With r2SCAN+rVV10, we obtain for NaC8 [R3m, no. 160] a smallest principal value of ħω_p of 1.05 eV, a flat-surface solar absorptance of 45 %, a −ε′/ε″ (633 nm) of 6.87 and a reflectance R at λ = 633 nm of 63 %.
Calculations on Heusler MgPd2In with r2SCAN yield a mass density of 8.81 g/cm3, an energy relative to competing phases of -15 meV atom⁻¹, a crystal binding energy relative to isolated atoms of 3.78 eV atom⁻¹ and a total DOS at the Fermi energy of 0.35 per eV per atom.
Calculations on AuF [Cmcm, no. 63] with r2SCAN yield a mass density of 11.76 g/cm3, a crystal binding energy relative to isolated atoms of 2.83 eV atom⁻¹ and a total DOS at the Fermi energy of 0.264 per eV per atom.
Calculations on Hg7Br4 [C2/m] with r2SCAN+D4, averaged at 300 K yield a ⟨mh*⟩ of 0.40 m_e.
With r2SCAN+rVV10, we obtain for Li2BaP2 [I4/mmm] a formation energy of -1.0 eV atom⁻¹.
With PBEsol, we obtain for Th2IrN2 [I4/mmm, no. 139] a mean atomic volume of 16 A^3/atom.
Calculations on NbOCl3·H2O [P2_1/m, no. 11] with r2SCAN yield a mass density of 2.54 g/cm3 and a crystal binding energy relative to isolated atoms of 4.21 eV atom⁻¹.
Calculations on Na2CdCl4 [Pbam, no. 55] with r2SCAN+rVV10 yield a mean atomic volume of 23 A^3/atom.
With r2SCAN+rVV10, we obtain for BaSrTa2O7 [Immm, no. 71] a mass density of 7.39 g/cm3, an energy relative to competing phases of -8 meV atom⁻¹ and a crystal binding energy relative to isolated atoms of 7.09 eV atom⁻¹.
With r2SCAN+rVV10, we obtain for Ca(SCN)Cl [Pnma, no. 62] (remark: without LO-TO splitting) a highest Γ-point phonon frequency of 2136 cm-1.
Calculations on NaBeP [P6_3/mmc, no. 194] with a calculation of effective masses (r2SCAN on HSE06's structure, without spin-orbit coupling) yield a ⟨mh*⟩ of 0.58 m_e, an electron effective mass for density of states calculations of 2.50 m_e, an electron effective mass in the lightest direction of 0.53 m_e, an effective electron mass mn* in the direction of largest mass of 0.89 m_e, a CB to CB+1 separation ΔE at the CBM k-point of 0.93 eV and a density of states effective mass of holes mdh of 1.68 m_e.
With r2SCAN+rVV10, we obtain for Cs2PtSb2 [Cmcm] a mass density of 6.10 g/cm3, an energy relative to competing phases of -21 meV atom⁻¹ and a crystal binding energy relative to isolated atoms of 3.26 eV atom⁻¹.
Calculations on Ga3P3Se2S10 [P1, no. 1] with r2SCAN+rVV10 yield an electron effective mass for density of states calculations of 0.96 m_e, an electron effective mass in the lightest direction of 0.59 m_e, an effective electron mass mn* in the direction of largest mass of 1.27 m_e, a CB to CB+1 separation ΔE at the CBM k-point of 0.81 eV, a density of states effective mass of holes mdh of 1.72 m_e and a lowest hole effective mass in any crystal direction of 1.07 m_e.
With r2SCAN, we obtain for HgIn2O4 [Fd-3m] a total magnetic moment per atom of 0.0 Bohr magnetons per atom.
With a calculation of effective masses (r2SCAN on HSE06's structure, without spin-orbit coupling), we obtain for NaSi2N3 [Cmc2_1, no. 36] an averaged hole mass from the r2SCAN meta-GGA of 1.82 m_e, an electron effective mass for density of states calculations of 0.41 m_e, an electron effective mass in the lightest direction of 0.40 m_e, an effective electron mass mn* in the direction of largest mass of 0.44 m_e, a CB to CB+1 separation ΔE at the CBM k-point of 0.77 eV and a density of states effective mass of holes mdh of 3.38 m_e.
With HSE06, we obtain for BaIn2Te4 [I422] a calculated minimum direct band gap of 1.92 eV.
With r2SCAN, we obtain for Ti4C3N [Pm-3m, no. 221] a phonon-limited resistivity at 300 K along the most conductive direction (r2SCAN) of 15.19 micro-ohm cm, a maximum-to-minimum directional resistivity ratio from the r²SCAN functional of 1, a ρph(77 K) from Ziman's formula with r2SCAN of 0.70 micro-ohm cm, a phonon-limited TCR at 300 K of 0.51 % per K, a τ_Drude (300 K, r2SCAN) of 13.9 fs and a Drude plasma frequency calculated with r2SCAN of 4.82 eV.
With PBEsol, we obtain for Sr2ScTaO6 [P2_1/c, no. 14] a mean atomic volume of 13 A^3/atom.
With r2SCAN, we obtain for ordered Cd0.5Zn0.5SiAs2 [P222_1, no. 17] an effective mass of electrons of 0.10 m_e.
Calculations on NaLiBr2 [Pmn21] with r2SCAN yield a total magnetic moment per atom of 0.0 Bohr magnetons per atom.
Calculations on BaY2Se4 [Pnma, no. 62] with r2SCAN+rVV10 yield a static dielectric constant ε0 of 14.
With HSE06, we obtain for NbRuAs [F-43m, no. 216] a calculated minimum direct band gap of 2.46 eV.
With HSE06, we obtain for beta-TeO3 a calculated minimum direct band gap of 3.05 eV.
Calculations on Pd2B [I4_1/amd, no. 141] with PBEsol yield a total magnetic moment per atom of 0.0 Bohr magnetons per atom.
With r2SCAN, we obtain for KWSbO6 [Ima2, no. 46] a formation energy of -2.1 eV atom⁻¹.
Calculations on Ti2MoPdCd [I4mm, no. 107] with r2SCAN yield a total magnetic moment per atom of 0.0 Bohr magnetons per atom.
Calculations on CaTl2 [P6_3/mmc, no. 194] with r2SCAN yield a mass density of 8.59 g/cm3, an energy relative to competing phases of -3 meV atom⁻¹, a crystal binding energy relative to isolated atoms of 2.45 eV atom⁻¹ and a total DOS at the Fermi energy of 0.24 per eV per atom.
With r2SCAN, we obtain for PaPt4Ge12 [Im-3, no. 204] a mean atomic volume of 19 A^3/atom.
Calculations on TlCdCl3 [Pnma, no. 62] with r2SCAN+rVV10 yield a total magnetic moment per atom of 0.0 Bohr magnetons per atom.
With r2SCAN, from the optical spectrum, we obtain for ordered ScHf1.5Ti3.5N6 [P-3m1, no. 164] a Drude plasma frequency of 5.76 eV.
Calculations on RbCuSe [P4/nmm, no. 129] with r2SCAN yield a r2SCAN electronic dielectric constant of 6.28.
Experimentally, LuSF (hexagonal β, P63/mmc) has a density of 6.73 g/cm³ (X-ray density). With r2SCAN, we obtain for LuSF [P4/nmm, no. 129] a mass density of 8.12 g/cm3, an energy relative to competing phases of 16 meV atom⁻¹ and a crystal binding energy relative to isolated atoms of 5.92 eV atom⁻¹.